Calculated properties

When Ag4Se3 (R-3m) is calculated with PET-OMat-S (machine-learned potential), the E_form is 0.00 eV atom⁻¹.

When Pd2InAl3 (Fmm2) (-2% biaxial strain in the (100) plane) is calculated with PBEsol, the electronic density of states near the Fermi level (within about 0.2 eV) is 0.392 states/eV per atom and the ⟨σ∥⟩ (tension positive) is -2.906 GPa.

We ran PBE on GaYCaO4 (I4mm) and found that its E_form is -2.68 eV atom⁻¹.

When Cu5NiSn2 (Pmm2) (+1.6% uniaxial strain along [010], other dimensions held) is calculated with PBE, the average nearest-neighbor distance is 2.640 Å, the minimum distance from Sn to its nearest neighbors is 2.676 Å and the maximum first-shell Sn–neighbour separation r_max is 2.831 Å.